{"formula": "Mg3ZnO4", "sg": "R-3m", "xc": "DFT (PBE)", "lattice constant a [Å]": 3.025, "lattice constant c [Å]": 29.57, "density [g/cm³]": 4.301, "mean distance to the nearest neighbour [Å]": 2.129, "shortest distance between two atoms [Å]": 2.117}
{"formula": "WMoC", "sg": "P21212", "case": "P substituting for C (next to 2 Mo and 4 W), 12.5% P", "xc": "DFT (r2SCAN)", "lattice constant a [Å]": 4.762, "lattice constant b [Å]": 5.321, "lattice constant c [Å]": 6.098, "mean distance from the doped site to its 6 nearest neighbours [Å]": 2.309, "change in volume per atom [%]": 3.624}